Simulation summary

With LDA (CP2K, on a learned potential's structure, transmission mesh ang: 130), we obtain for a Σ3(112) grain boundary in Mo with its roomy atom taken out, in a 2-fold cell a RA of 0.892 fΩ m².
Calculations on the (10-13) ruthenium grain boundary with LDA (CP2K, on a learned potential's structure, mesh ang: 28, transmission mesh ang: 130) yield a RA of 0.312 fΩ m².
Calculations on a Σ27(115) grain boundary in Cu, second form, with S in hole 3 with r²SCAN (CP2K, on a learned potential's structure, mesh ang: 27, transmission mesh ang: 130) yield a RA of 0.666 fΩ m².
Calculations on the Cu Σ11(113) grain boundary with C at interstitial site 2 with LDA (SIESTA, on a learned potential's structure, single-ζ) yield a RA of 0.82 fΩ m².
With LDA (CP2K, on a learned potential's structure, grid ry: 600, mesh ang: 28, transmission mesh ang: 130), we obtain for the Cu Σ13(320) GB with the atoms at its large-volume site and its small-volume site removed (2× supercell) a RA of 0.12 fΩ m².
With r²SCAN (CP2K, on a learned potential's structure, mesh ang: 28, transmission mesh ang: 130), we obtain for the O-doped Cu Σ5(210) grain boundary (interstitial site 1, 2× cell) a RA of 0.615 fΩ m².
Calculations on a Σ5(310) grain boundary in Mo with O in hole 1 and C in hole 3 and C for its tight atom with LDA (CP2K, on a learned potential's structure, mesh ang: 28, transmission mesh ang: 130) yield a RA of 2.344 fΩ m².